Calculated properties

Ba9As4S15 [R3m] was studied in r2SCAN+rVV10, where its calculated E_gap equals 2.1 eV.
BaRhZn2 [R-3m] was studied in r²SCAN, where its formation energy per atom equals -0.4 eV/atom.